Compound  Symmetry  Case  Functional  Remark  E_vac − EF [eV]
Mg6La2Ge3  P-62m  (10-10) surface, 14.2 Å film  HSE06  -  3.70
ZrTaCSn(10-10)  P-3m1  11.4-Å-thick slab  HSE12s  -  3.64
ordered W0.5Mo0.5Ge  -  film with its surfaces parallel to the (11-20) planes, about 10 Å thick, with arsenic in place of the outermost germanium  GAM  -  4.10
RuPdZnGa(110)  F-43m  8.5-Å-thick slab  r2SCAN  -  4.70
SrAl  -  film with its surfaces parallel to the (11-20) planes, thickness t ≈ 9 Å  PBEsol  -  3.21
YTiIr2Al  I-4m2  (100) surface, 6.0 Å film  r2SCAN  -  3.83
SrNi2Si2(101)  I4/mmm  3.7-Å-thick slab  PBEsol  -  4.57
Ca2MgIn6(10-10)  P-3m1  11.1-Å-thick slab  r²SCAN+SOC  -  3.54
CaRuIrSi2  I-4m2  (100) surface, 8.2 Å film  LDA  -  4.53
In2Au2Sn(0001)  P-3m1  12.8-Å-thick slab  vdW-DF3-opt2  doubtful  4.24
Hf4AuZnC2(11-20)  P-6m2  6.5-Å-thick slab  PBEsol  -  3.22
AgCuZn2  I-4m2  (100) surface, 7.4 Å film  r²SCAN+SOC  -  4.27
VPt7(100)  I4/mmm  3.9-Å-thick slab  LDA  -  5.66
V2MoMn(110)  Fm-3m  4.2-Å-thick slab  PBEsol  -  4.54
AuCu2  I41/amd  (001) surface, 17.2 Å film  v2-sregTM  -  4.85
Mg3PtAl3Ge2  P-62m  (10-10) surface, 11.7 Å film  PBEsol  -  3.85
ordered Hf0.5Zr0.5VSe4  C2/m  nanosheet, layer count 2  r2SCAN  -  5.82
MgPtAs(110)  F-43m  6.4-Å-thick slab  LDA  -  4.28
V3Mo  Cmcm  (110) surface, 14.6 Å film  rev-vdW-DF2  -  4.01
AuAl8(100)  I4/mmm  8.5-Å-thick slab  WC  -  3.91
Co2Pt2Ni3(100)  C2/m  8.0-Å-thick slab  PBEsol  -  4.76
V2Se3  C2/m  sheet, 2 layers  r2SCAN  doubtful: the smearing may have much effect on the result  5.11
ScSbSeTe2  -  substitutional As impurity at the Se site in a sheet, 1 of 4 replaced  PBEsol  doubtful  5.09
CoNi4Si10(100)  I4/m  8.5-Å-thick slab  PBEsol  -  4.83